Computed values

When ZrO2 [C2/m] is calculated with DFT (PBEsol), the ρ_calc is 4.649 g cm⁻³, the mean nearest-neighbour distance is 2.000 Å, the a is 13.21 Å, the unit-cell parameter b is 3.971 Å, the cell length c is 7.024 Å and the conventional unit-cell parameter β is 107.1 degrees. In the lab, ZrO2 (phase not stated) shows a density of 6.1 g/cm³ (ceramic, approximate value).
When W2Mo2Se5Te3 [P3m1] is calculated with HSE06@PBE (remark: doubtful: the k-points may have missed a band edge, or a crossing of bands), the calculated Eg is 0.7 eV.
We ran DFT (PBEsol) on K2InBiI6 [Fm-3m] (remark: doubtful: the gap is so narrow that the bands may be crossed or inverted) and found that its calculated Eg is 0.0 eV.
When Mg2PCl [R3m] ((0001) plane strained biaxially by -1.2%) is calculated with DFT (PBE) (remark: without LO-TO splitting), the ω_max(Γ) is 409 cm^-1.
When ordered Sc0.5In0.5N [P4/mmm] is calculated with DFT (PBEsol), the conduction-band effective mass is 0.09 m_e.
When ordered Ge0.125Si0.875 [Pmm2] (P = 1 GPa) is calculated with Tersoff (force field), the mean atomic volume is 20 Å³/atom.
When HgZn5Te6 [Pm] is calculated with PBEsol+D3(BJ), the conduction-band effective mass is 0.06 m_e.
We ran DFT (PBE) on TaSbO5 [I4mm] and found that its mean atomic volume is 19 Å³/atom.